Within HSE06 ΔSCF on r²SCAN geometries, Zr on Ti's site in rutile TiO2 (P42/mnm) (charge 0, atom: Ti with 6 O at 1.92 to 1.99 Å, 3.0 Å from the defect) (remark: such values missed their lab check, which had only other elements) is found to have a Ti 2p XPS chemical shift relative to the defect-free host of -0.10 eV.
Within LAK ΔSCF on r²SCAN geometries, a Ti atom (bonded to 7 O at 2.08 to 2.23 Å and 1 Zr at 2.62 Å; 3.1 Å from the defect's centre; 2.5 Å into the orthorhombic Hf0.5Zr0.5O2 from the electrode's outer plane that the polarization points towards) at Al on N's site (in the electrode's outer plane that the polarization points towards) in a stack of TiN(111)/o-Hf0.5Zr0.5O2/TiN(111) capacitor with 5.6 excess O atoms/nm² (remark: atoms' shifts narrowly missed their lab check; one small model of the interface; the oxide has a head-to-head domain wall; includes a wider rearrangement of the stack; atoms move off their sites) is found to have a ΔE_B(Ti 2p) relative to the same atom in the defect-free system of -0.29 eV.
A Ti atom (bonded to 4 N at 1.90 to 2.22 Å and 2 O at 2.02 to 2.31 Å; 2.6 Å from the defect's centre; in the electrode's outer plane) at an N vacancy (in the electrode's outer plane) in a stack of monoclinic HfO2(010) between TiN(001) electrodes with 7.5 more O per nm² was studied in LAK ΔSCF on r²SCAN geometries (remark: atoms' shifts narrowly missed their lab check; one small model of the interface; includes a wider rearrangement of the stack; atoms move off their sites), where its ΔE_B(Ti 2p) relative to the same atom in the defect-free system equals -0.59 eV.